First-principles data

r²SCAN predicts that Al at the Σ9 (114)[1-10] symmetric tilt grain boundary in bcc W (one solute atom per 0.85 nm²) (remark: not checked against measurements) has a free-surface segregation energy from a substitutional site in bulk W (negative if bound) (solute left where the cleavage finds it) of -1.88 eV.